Simulation summary

| Compound | Symmetry | System | Theory | Remark | Result |
|---|---|---|---|---|---|
| GeS (germanium(II) sulfide) | P2₁/m | F incorporated on the S sublattice | HSE06 | The perfect crystal gains by a distortion that a defect or a carrier set off in another calculation, so it is probably unstable at 0 K, and these numbers are for the undistorted form | trap level E_t − E_v (+/0) 0.47 eV; trap depth E_c − E_t (+/0) 0.00 eV |
| CuGa₂AsTe₂ | I4̄m2 | As on the Te site | r2SCAN+rVV10 with HSE06 band edges | - | trap level E_t − E_v (0/−) 0.03 eV; trap depth E_c − E_t (0/−) 0.91 eV |
| Li₃BO₃ (trilithium borate) | P2₁/c | Zn incorporated on the Li sublattice, at (0.22, 0.02, 0.89) on a 4e lattice site | HSE06 | - | trap level E_t − E_v (+/−) 5.35 eV; trap depth E_c − E_t (+/−) 1.92 eV; trap level E_t − E_v (−/3−) 6.75 eV; trap depth E_c − E_t (−/3−) 0.52 eV |
| CaZnO₂ | Pna2₁ | La incorporated on the Ca sublattice | DD-RSH-CAM | - | trap level E_t − E_v (+/0) 5.42 eV; trap depth E_c − E_t (+/0) 0.07 eV |
| m-hafnium(IV) oxide | - | Se incorporated on the O sublattice, at (0.43, 0.17, 0.66) on a 4e lattice site | DD-RSH-CAM | further charges may be stable | trap level E_t − E_v (4+/2+) 2.33 eV; trap depth E_c − E_t (4+/2+) 4.54 eV; trap level E_t − E_v (2+/0) 2.97 eV; trap depth E_c − E_t (2+/0) 3.90 eV; trap level E_t − E_v (0/2−) 6.27 eV; trap depth E_c − E_t (0/2−) 0.60 eV |
| alpha-quartz silicon(IV) oxide | P3₂21 | defect pair of Mg incorporated on the Si sublattice and H in an interstitial position | HSE06 | Mg_Si–H_i(-3) is lower with its parts further apart; the host may rearrange around Mg_Si–H_i(-3); Mg_Si–H_i(-3) may not be converged | trap level E_t − E_v (−/3−) 7.56 eV; trap depth E_c − E_t (−/3−) 0.22 eV |
| Mg₃HgTe₄ | P4̄3m | Te vacancy defect | HSE06 | further charges may be stable | trap level E_t − E_v (2+/0) 1.15 eV; trap depth E_c − E_t (2+/0) 0.83 eV |
| WMoO₆ | Amm2 | W interstitial | HSE06 | - | trap level E_t − E_v (6+/5+) 1.90 eV; trap depth E_c − E_t (6+/5+) 0.83 eV |